Simulation summary

Within r2SCAN, ordered MgTe0.125S0.875 in F-43m, no. 216 is found to have a net magnetization of 0.00 μB per atom. Hf3Ta2C4 in P-3m1, no. 164 was studied in r2SCAN, where its net magnetization equals 0.00 μB per atom. TiMoB4 in P6/mmm, no. 191 was studied in r2SCAN, where its net magnetization equals 0.00 μB per atom. Within r2SCAN, Ta6C2N in P-31m, no. 162 is found to have a net magnetization of 0.00 μB per atom. SiO2 in I-43m was studied in r2SCAN, where its net magnetization equals 0.00 μB per atom. Hf7ZrO16 in P-42m was studied in r2SCAN, where its net magnetization equals 0.00 μB per atom. Zr6BeGe2 in P-62m, no. 189 was studied in r2SCAN, where its net magnetization equals 0.00 μB per atom. corundum-type In2O3 was studied in r2SCAN, where its net magnetization equals 0.00 μB per atom. Within r2SCAN, Zr4W2GaB10 in P-6m2, no. 187 is found to have a net magnetization of 0.00 μB per atom. Within r2SCAN+rVV10, Tl6PbCd9Te6F14 in I-4m2, no. 119 is found to have a net magnetization of 0.00 μB per atom. NiTi2Te6 in P-3m1, no. 164 was studied in r2SCAN, where its net magnetization equals 0.00 μB per atom. Within r2SCAN, LuScO3 in P63cm, no. 185 is found to have a net magnetization of 0.00 μB per atom.